Compound  Space group  System  Functional  Mean lattice thermal conductivity at 300 K by the Boltzmann equation in r2SCAN, with one element's mass changed [W/(m K)]  Lattice thermal conductivity in its best direction at 300 K by the Boltzmann equation in r2SCAN, with one element's mass changed [W/(m K)]  Lattice thermal conductivity in its worst direction at 300 K by the Boltzmann equation in r2SCAN, with one element's mass changed [W/(m K)]  Ratio of the best direction's lattice thermal conductivity to the worst's at 300 K by the Boltzmann equation in r2SCAN, with one element's mass changed  Mean lattice thermal conductivity with one isotope of each element at 300 K by the Boltzmann equation in r2SCAN, with one element's mass changed [W/(m K)]  Mean width of the phonons, as a share of their frequency, at 300 K by the Boltzmann equation in r2SCAN, with one element's mass changed [%]
Ra2WO5  Pna21, orthorhombic  temperature: 300, mass of: W, mass: 96.0  Boltzmann equation in r2SCAN, with W's mass set to 96  1.38  2.02  0.97  2.07  1.39  3.6
FrUTaO6  Pnma, orthorhombic  temperature: 300, mass of: Fr, mass: 133.0  Boltzmann equation in r2SCAN, with Fr's mass set to 133  1.73  1.78  1.66  1.07  1.73  3.4
HfZrN2Se  P-6m2, hexagonal  temperature: 300, mass of: Hf, mass: 91.2  Boltzmann equation in r2SCAN, with Hf's mass set to 91.2  17.39  20.93  10.32  2.03  18.91  0.8
orthorhombic MgGeN2  Pna21, orthorhombic  temperature: 300, mass of: Ge, mass: 28.1  Boltzmann equation in r2SCAN+rVV10, with Ge's mass set to 28.1  78.58  81.49  75.33  1.08  84.83  0.4
SnSeS  P-3m1, trigonal  temperature: 300, mass of: Se, mass: 32.1  Boltzmann equation in r2SCAN+rVV10, with Se's mass set to 32.1  8.74  12.47  1.26  9.87  8.93  2.2
Lu2Sn2O7  Fd-3m, cubic  temperature: 300, mass of: Lu, mass: 45.0  Boltzmann equation in r2SCAN, with Lu's mass set to 45  4.04  4.04  4.04  1.00  4.05  5.8
NaCdSb  F-43m, cubic  temperature: 300, mass of: Na, mass: 6.9  Boltzmann equation in r2SCAN, with Na's mass set to 6.9  2.13  2.13  2.13  1.00  2.14  2.2
Sm2OTeF2  P63/m  temperature: 300, mass of: Te, mass: 79.0  Boltzmann equation in r2SCAN, with Te's mass set to 79  2.07  3.35  1.43  2.34  2.09  2.7
delafossite YCuO2  R-3m, rhombohedral  temperature: 300, grain: 20, mass of: Cu, mass: 23.0  Boltzmann equation in r2SCAN, with Cu's mass set to 23  22.20  24.50  21.05  1.16  22.28  1.6